Calculated properties

| compound | space group | case | functional | net spin moment [μ_B/atom] |
|---|---|---|---|---|
| FePd2Ga | P4/mmm, No. 123 | - | MS-PBEl | 0.81 |
| FeIrO4 | I41md, No. 109 | - | vdW-DF | 0.00 |
| Y2PdMn3Ga4 | P-4m2, No. 115 | - | r2SCAN meta-GGA | 1.14 |
| Tm2PdPtSb2 | P-4m2 | - | DFT (PBEsol) | 0.53 |
| Sc5CoGa4 | P4/mmm | - | HSE06 hybrid DFT | 0.08 |
| manganese(II) hexafluorotitanate (MnTiF6) | Fm-3m, No. 225 | -1.5% biaxial strain parallel to (111), zero out-of-plane strain | optB88-vdW | 0.62 |
| osmium(IV) chloride (OsCl4) | Cmmm, No. 65 | (001) plane strained biaxially by +1% | HSE06+D3 | 0.00 |
| C10H2CuF12O4 | P-1, No. 2 | external pressure of 4 GPa | DFT-LDA | 0.03 |
| Mg2TiPN4 | Fmm2, No. 42 | - | MS-B86bl | 0.00 |
| FeZn6Ga6 | C2/m, No. 12 | - | v2-sregTM | 0.09 |
| SrPdNi4 | P-6m2, No. 187 | - | r2SCAN meta-GGA | 0.42 |
| MgCoIrSn | F-43m, No. 216 | (110) plane strained biaxially by +1.5% | vdW-DF-cx | 0.07 |